Calculated properties

[rVV10] Ti4MoS5Se5 (P3m1): V/N = 20.7 A^3/atom
[PBEsol] rubidium dibromoiodate (P6_3/mmc): V/N = 53.1 A^3/atom
[r2SCAN+rVV10] V4ReMo3 (Fmmm): N(E) within ~0.2 eV of EF = 0.636 states/eV per atom
[optPBE-vdW] RaSrSTe (R3m): V/N = 37.1 A^3/atom
[AM05] CuSbTe (Pmn21), on the lattice of NiSbTe: N(E) within ~0.2 eV of EF = 0.389 states/eV per atom
[PET-OMat-S+D3(BJ) (machine-learned potential)] Ag1 Ga1 P2 S1 Se5 (P1): bulk modulus B0 = 28 GPa
[r2SCAN+D3(BJ)] Ga5 Sc4 Si3 (Cm): N(E) within ~0.4 eV of EF = 0.500 states/eV per atom
[HISS] Ge2 N2 O1 (Cmc2_1), uniaxial [010] strain of -2%: calculated energy gap = 5.40 eV